DFT results

Calculations on a neutral Mo vacancy (next to 6 Te) in WMo3S4Te4 (space group P-6m2) (48-atom cell, from the pure elements) with r2SCAN+rVV10 (remark: doubtful) yield an E_form of 2.84 eV.
With mTASK, we obtain for Hf on the Y site (Hf_Y) in rhombohedral MoY6O12 (space group R-3, rhombohedral) (1 in 12) (remark: doubtful: differences from other cells or methods may come from unequal k-meshes, smearings or other settings) a maximum site-projected spin moment of 0.923 Bohr magnetons.
With HSE, we obtain for a neutral Tl-site vacancy (V_Tl) (3-fold site) in monoclinic CuTl2AsO4 (space group P2_1, monoclinic) (32-atom cell) a calculated largest Eg near the Fermi energy of 2.165 eV, a calculated energy of the lowest unoccupied state relative to the highest occupied state of 0.609 eV, a net spin magnetic moment per cell of 1 Bohr magnetons and a maximum site-projected spin moment of 0.411 Bohr magnetons.
With HSE, we obtain for tetragonal VGeO4 (space group I4_1md, tetragonal) a maximum site-projected spin moment of 1.015 Bohr magnetons.
With LDA, we obtain for Nb on the Sn site (Nb_Sn) (site 2 of 2) in trigonal Sn4TaSe10 (space group P-3m1, trigonal) (1 in 12) a DOS within ~0.4 eV of EF of 0.241 states/eV per atom.
With r2SCAN+SOC, we obtain for the (11-20) surface of TiNb2Ru3 (space group P-3m1) (8.8 Å film) an electron work function of 4.47 eV.
With HSE12s, we obtain for the neutral O self-interstitial (O_i) in tetragonal AlAgO2 (space group I-42d, tetragonal) (32-atom cell) a calculated largest Eg near the Fermi energy of 1.738 eV and a calculated energy of the lowest unoccupied state relative to the highest occupied state of 0.995 eV. In experiments on undoped AlAgO2 (orthorhombic β, Pna21), the band gap is 2.95 eV.
Calculations on Na substituting for Si (site 6 of 7) in 21R-SiC (space group R3m) (14.3% Na) with GGA-PBEsol (remark: doubtful: the moment doesn't fit the electron count, so bands are partly filled on this k-mesh) yield a net spin magnetic moment per cell of 0.580 Bohr magnetons and a maximum site-projected spin moment of 0.251 Bohr magnetons.
With HSE, we obtain for a neutral Hf-on-V antisite (site 2 of 2) in HfV3C4 (space group R-3m) (32-atom cell, from the pure elements) (remark: doubtful: it includes the strain energy of another functional's geometry) an E_form of -0.58 eV.
With GGA-PBEsol, we obtain for Mg on the Sc site (Mg_Sc) in orthorhombic Sc2LuLaO6 (space group Imm2, orthorhombic) (1 in 6) (remark: doubtful: the moment doesn't fit the electron count, so bands are partly filled on this k-mesh) a calculated largest Eg near the Fermi energy of 3.973 eV and a calculated energy of the lowest unoccupied state relative to the highest occupied state of 0.000 eV.
Calculations on Sc on the Al site (Sc_Al) in τ-AlMn (1 in 16) with r²SCAN yield a DOS within ~0.4 eV of EF of 0.560 states/eV per atom, a spin polarisation of the electronic states near the Fermi level of -40.93 %, a net spin magnetic moment per cell of 42.62 Bohr magnetons and a maximum site-projected spin moment of 2.887 Bohr magnetons.
Calculations on the (010) surface of SrLaAgSe3 (space group P21/m) (8.5 Å film) with GGA-PBEsol yield a calculated smallest direct gap of 1.709 eV.
With GGA-PBEsol, we obtain for a neutral I-site vacancy (V_I) (site 2 of 3) in monoclinic Be2CsI5 (space group C2, monoclinic) (32-atom cell) an average outward relaxation of the first-neighbor shell around the defect of -0.046 Å and a maximum atomic displacement in the host lattice of 0.150 Å.
Calculations on a neutral In-site vacancy (V_In) (next to 9 In) in trigonal In8Co (space group P31m, trigonal) (27-atom cell) with r²SCAN yield an average outward relaxation of the first-neighbor shell around the defect of -0.106 Å and a maximum atomic displacement in the host lattice of 0.188 Å.
With r²SCAN, we obtain for Rh on the Ni site (Rh_Ni) in tetragonal Al2NiO4 (space group I4_1/amd, tetragonal) (1 in 4) (remark: doubtful: the run may have ended in a false, metastable or unconverged electronic or spin state) an energy of substitution of 1.39 eV.
With r²SCAN, we obtain for the tetragonal AlCu3Ni4 (100) surface (space group I4/mmm, tetragonal) (9.0 Å film) an electron work function of 4.78 eV.